First-principles data

CdS (F-43m), shifted antiphase boundary on (110), after sliding sideways from the ideal structure
functional: r2SCAN
remark: not checked against measurements
fault energy: 352 mJ/m²

HfCl₄/monolayer WSe₂, freestanding, molecular adsorption, coverage 0.66 nm⁻²
functional: r²SCAN+rVV10
remark: not checked against measurements
adsorption energy (negative if bound): -0.45 eV

corundum (Al₂O₃), migration of the Zr interstitial, path: the lowest for long-range travel along one line, charge +2
functional: PBEsol
remark: not checked against measurements
migration barrier: 2.64 eV

the gas-phase dissociative electron attachment e⁻ + Nb(SH)2 → Nb(SH) + SH⁻
functional: r²SCAN-D4//ωB97X-D3(BJ)
remark: not checked against measurements
thermochemical threshold energy at 0 K: 1.43 eV

the aqueous half-reaction [CrO2F3]⁻ + H2O + 3 H⁺ + 3 e⁻ ⇌ [CrF3(OH)(H2O)2]⁻
functional: PBE0-D3(BJ)/SMD//B3LYP-D4 with 12 explicit outer waters
remark: the method's mean absolute error on like measurements is 0.19 V
standard reduction potential vs SHE: 1.83 V

β-Si₃N₄, Sb_N, charge -1, spin 1/2, on the N site with 3 Si at a mean 1.74 Å, about Cs symmetry, nucleus: N with 3 Si at 1.76 to 1.77 Å, 2.36 Å from the atom with the most spin
functional: HSE06
remark: this charge is never the stable one
isotropic ¹⁴N hyperfine coupling a: 5.76 MHz
axial ¹⁴N hyperfine coupling b (A∥ = a + 2b): 1.54 MHz
quadrupole coupling eQVzz/h of ¹⁴N: -1.55 MHz
field-gradient asymmetry η: 0.22
net spin on the atom (in its Voronoi cell): 0.042 electrons
net s spin on the atom (in its PAW sphere): 0.002 electrons

the gas-phase reaction PH2F → PH + HF
functional: transition-state theory on PBE0-D3(BJ)
remark: not checked against measurements; the products need a change of spin
log10 of the high-pressure rate constant in s⁻¹ (200 °C): -20.0
log10 of the high-pressure rate constant in s⁻¹ (300 °C): -14.0
log10 of the high-pressure rate constant in s⁻¹ (400 °C): -9.8

diamond(100) slab with O surface coverage of 7.9 atoms per square nanometre, built from the bare (2×1) surface with symmetric dimers, removal of one surface atom as CO(g), surface unit cell of 1.01 nm²
functional: r²SCAN+rVV10
remark: not checked against measurements; a rebuilt layer, which a real surface needn't reach; an upper bound; its electronic state is in doubt; r2SCAN+rVV10's magnetism here may be an artefact
removal energy (at the easiest site found, with any ligands taken from the surface): 2.51 eV

the gas-phase dissociative electron attachment e⁻ + Mg(vinyl)Cl → Mg(vinyl)⁻ + Cl
functional: CCSD(T)//ωB97X-D3(BJ)
remark: not checked against measurements
thermochemical threshold energy at 0 K: 3.85 eV

hydroxylated m-HfO₂(1̄11) with terminal and bridging OH coverages of 2.3 and 2.3 nm⁻², N atom (bonded to 3 C, and to Hf of the surface) of intact adsorbed NEt3, θ = 0.76 nm⁻²
functional: PBEsol ΔSCF on r²SCAN+rVV10 geometries
remark: not checked against measurements
core-level N 1s binding-energy shift (relative to N bonded to 3 C in gaseous NEt3): 0.34 eV

rutile TiO₂ (P4₂/mnm), F_O, charge 0, spin 1/2, about Cs symmetry, nucleus: Ti with 5 O at 1.98 to 2.04 Å and 1 F at 2.08 Å, with the most spin
functional: PBEsol on HSE06 geometries
remark: hardly checked against measurements for such a metal; the orbital term is left out, and may be large
axial ⁴⁷Ti hyperfine coupling b (A∥ = a + 2b): 7.17 MHz

otherwise H-terminated 4H-SiC(0001̄) with bilayer steps, reaction SiHCl3(g) → SiCl3* + H* (dissociative adsorption; SiCl3 goes to the C atom and H to the Si atom) at an atom of a step's edge and a top atom bonded to it (bare Si and bare C), surface cell area 2.62 nm²
functional: rev-vdW-DF2//r²SCAN+rVV10
remark: r2SCAN+rVV10 missed its lab check on barriers
activation barrier (from the adsorbed state): 0.22 eV
transition-state energy (relative to the separated reactants): -0.25 eV
reverse barrier: 2.80 eV
overall barrier (largest rise from any state to a later one): 0.22 eV

the reactant complex of the gas-phase reaction RuCp2 + Si(OH)3(Si(OH)3) → Ru(Si(OH)3)Cp + Si(OH)3(cyclo[CHCHCHCHCH]), singlet; second reactant: a molecular model of an oxygen vacancy, which is an Si-Si bond; surface modeled: silica
functional: ωB97X-D3(BJ)
Ru-C distance (bond that the reaction breaks): 2.16 Å
Ru-C Mayer bond order (bond that the reaction breaks): 2.48
Si-Si distance (bond that the reaction breaks): 2.33 Å
Si-Si Mayer bond order (bond that the reaction breaks): 0.89
Ru-Si distance (bond that the reaction forms): 4.40 Å
Ru-Si Mayer bond order (bond that the reaction forms): 0.00

pristine Mo(110), intact adsorbed HBr, θ = 0.89 nm⁻²
functional: r²SCAN on r²SCAN+rVV10 geometries
remark: at best metastable, as a reacted form is lower
work function with the adsorbate: 4.15 eV

amorphous WO₃ slab with a surface OH density of 4.1 per nm², modeling the native oxide on tungsten, reaction Hf(OiPr)4 → Hf(OiPr)3* + OiPr* (Hf(OiPr)4 = tetraisopropoxohafnium), 1.46 nm² surface unit cell
functional: HSE06-D3(BJ)//r²SCAN+rVV10
remark: not checked against measurements; one patch of a glass that a learned potential made
reaction energy (from the separated reactants to the adsorbed products): -1.72 eV

hydroxylated α-cristobalite SiO₂(101) (single silanols, 4.9 OH/nm²), O atom (in C2H8HfInO3; bonded to H, Hf and In) of the adsorbed product of the step Hf-O-H* + InMe3 → Hf-O-InMe2* + CH4 (earlier: HfCl4 binds at O-H and loses Cl as HCl, then H2O replaces the grafted group's Cl with OH, releasing HCl (three times)), θ = 0.61 nm⁻²
functional: r²SCAN ΔSCF on r²SCAN+rVV10 geometries
remark: not checked against measurements; the product may have lower forms
core-level O 1s binding-energy shift (relative to O bonded to 2 H in gaseous H2O): -1.79 eV
initial-state part of the O 1s shift (relative to O bonded to 2 H in gaseous H2O): 0.77 eV
final-state (screening) part of the O 1s shift (relative to O bonded to 2 H in gaseous H2O): -2.56 eV

amorphous oxide with a metal composition of In:Ga:Zn = 4:1:1, metal with a share of the trapped electrons at an O vacancy holding one H (charge -1; with two electrons trapped on metals)
functional: LAK on r²SCAN geometries
remark: such values missed their lab check, which had only other elements; a learned potential made the glass; most sites may ionize in a larger cell; some sites aren't minima in HSE06; some sites include a lasting rearrangement of the glass; most sites are probably less stable than at charge +1
size of the quadrupole coupling C_Q of ¹¹⁵In (mean over 13 sites where that is In): 225 MHz
size of the quadrupole coupling C_Q of ¹¹⁵In (lowest of 13 sites where that is In): 116 MHz
size of the quadrupole coupling C_Q of ¹¹⁵In (highest of 13 sites where that is In): 353 MHz
scatter (1σ) of the size of the quadrupole coupling C_Q of ¹¹⁵In (over 13 sites where that is In): 75 MHz
size of the quadrupole coupling C_Q of ¹¹⁵In (mean over the 3 sites where it's bonded to 3 O): 203 MHz
size of the quadrupole coupling C_Q of ¹¹⁵In (mean over the 6 sites where it's bonded to 4 O): 267 MHz

ion-pair production in the gas phase (e + HfF₄(NH₃) → NH₃⁺ + HfF₄⁻ + e)
functional: PBE0-D3(BJ)//ωB97X-D3(BJ)
remark: not checked against measurements
thermochemical threshold energy at 0 K: 10.59 eV

Si dangling bond with one Ge, one O and one Si neighbour near the interface of HfO₂/SiO₂ on (001)-oriented Si₀.₇₅Ge₀.₂₅ strained to Si, 0.6 Å into the Si0.75Ge0.25 from interface 1, the upper (001) face of Si0.75Ge0.25 against SiO2, total charge +1, reaction: Si-H + H on an anion → bare Si + H2
functional: HSE06
remark: one path at one site in one model; the reactants have a lower arrangement; this method missed its lab check
energy of the initial state relative to the neutral dangling bond alone, H2 in the gas and a hole at the valence edge of Si0.75Ge0.25: -0.18 eV

amorphous oxide with a metal composition of In:Ga:Zn = 1:1:2, O atom (bonded to 1 Ga and 2 Zn; to 2 Ga and 1 Zn without the defect; 3.24 Å from the defect) at an O vacancy (charge +2; the missing O was bonded to 1 In, 1 Ga and 2 Zn; nearest metals Zn at 2.4 Å, In at 2.5 Å, Zn at 2.7 Å, Zn at 2.9 Å and Ga at 3.0 Å)
functional: r2SCAN
remark: such values missed their lab check; a learned potential made the glass; includes a lasting rearrangement of the glass
quadrupole coupling C_Q of ¹⁷O: 4.90 MHz
field-gradient asymmetry η: 0.50

Si vacancy on the Hf/Si-terminated (001) surface of C49 HfSi₂, without surface reconstruction
functional: r2SCAN
remark: not checked against measurements; this ideal face wouldn't be stable in equilibrium
effective formation energy (against the bulk, stoichiometric crystal at 300 °C): 0.98 eV

TiN(111) with a full NH adlayer extending the nitrogen sublattice, surface Ti atom (bonded to 6 N; 3.5 Å below the surface's top heavy atom; one of 12 alike)
functional: r²SCAN ΔSCF on r²SCAN+rVV10 geometries
remark: its lab check passed, but had no case like this; an idealized termination
core-level Ti 2p3/2 binding-energy shift (relative to the substrate's own line): -0.02 eV
initial-state part of the Ti 2p3/2 shift (relative to the substrate's own line): -0.01 eV
final-state (screening) part of the Ti 2p3/2 shift (relative to the substrate's own line): -0.01 eV

substrate-free ZrO₂ film 16 cation layers thick, cut parallel to the (110) plane of the monoclinic P21/c crystal, before adsorption
functional: r²SCAN+rVV10
remark: not checked against measurements; the k-mesh can miss a band edge
ionisation energy (mean of both faces): 6.05 eV
electron affinity (mean of both faces): 1.93 eV
computed band gap (counting any surface states): 4.11 eV

InGaZnO₄ in the amorphous state, O atom (bonded to 1 In and 2 Ga at 1.83 to 2.26 Å), non-defective cell, melt-quench realization 1
functional: r2SCAN
remark: such values missed their lab check; a learned potential made the glass
quadrupole coupling C_Q of ¹⁷O: 5.31 MHz
field-gradient asymmetry η: 0.13

sellaite (MgF₂), Clᵢ
functional: DD-RSH-CAM
remark: the guest may have taken a host atom's site
distance from the Cl atom to its nearest neighbour, F (charge +3): 1.55 Å
distance from the Cl atom to its nearest neighbour, F (charge +2): 1.71 Å

fluorinated hexagonal La2O3(0001), with 15.0 F per nm², surface F atom (bonded to 2 La; 0.1 Å below the surface's top heavy atom; one of 3 alike)
functional: r²SCAN on r²SCAN+rVV10 geometries
remark: one of several forms of this termination; the surface is metastable, as it has a lower form; a little less sure, as it converged slowly
Bader charge of F (with the core hole, counting its charge): -0.01 e

bare W(110) vs. amorphous Si₃N₄, NH₂ and NH densities 4.3 and 4.3 nm⁻², initial uptake of tetrakis(dimethylamido)molybdenum after the inhibitor bis(dimethylamino)dimethylsilane (100 Pa; a layer with a one-molecule gap in each cell wherever it stays), 10 Pa precursor partial pressure
functional: transition-state theory on optB88-vdW//r²SCAN+rVV10 (no better than guessing on published processes)
remark: r2SCAN+rVV10 missed its lab check on sticking probabilities; first steps on ideal surfaces, not a film's selectivity; one patch of a glass that a learned potential made; the reference surface relaxed to a lower form; the slab has a lower form; this approach missed its lab check on selectivity; uptake on W(110) may be too high
log10 of the uptake rate on W(110) over that on Si3N4 (150 °C): 3.6
log10 of the uptake rate on W(110) over that on Si3N4 (250 °C): 4.2
log10 of the uptake rate on W(110) over that on Si3N4 (350 °C): 4.6

rutile TiO₂/SiO₂ (100) superlattice, 2 and 2 cation planes in turn, stress-free, space group Pmn21, the ideal rutile cell's axes
functional: LDA
remark: not checked against measurements
lattice constant a: 4.410 Å
lattice constant b: 4.338 Å
lattice constant c: 2.789 Å
volume per formula unit: 26.67 Å³

F on Se's site in free-standing monolayer InSe
functional: HSE06
remark: such sites, shapes and spins missed their lab check
net spin moment (charge -1): 0.0 μB
distance from the F atom to its nearest neighbour, In (charge -1): 2.08 Å
Bader charge of the F atom (charge -1): -0.82 e

InAs (F-43m) with Tl on 6.25% of the In sites (1.1×10²¹ cm⁻³), periodic array of neutral dopants, at the undoped r2SCAN+rVV10 lattice, no spin-orbit coupling
functional: TASK on r²SCAN geometries
remark: not checked against measurements
number of free carriers per dopant in the host's bands: 0.00

gas-phase oxidative addition Ir(MeCp) + CH3CH2I → Ir(C2H5)(MeCp)I
functional: ωB97X-D3(BJ)
Hirshfeld charge on the Ir in the product: 0.18 e

MoN (Pnma), W_Mo, element-rich limits at μ_i = μ_i(pure element) or where a vacancy formation energy reaches zero, other compounds neglected
functional: PBEsol on r²SCAN geometries
remark: not checked against measurements; the perfect host can distort, which makes this less sure
solution energy (Mo-rich, W from bulk W): 0.37 eV
solution energy (N-rich, W from bulk W): -0.70 eV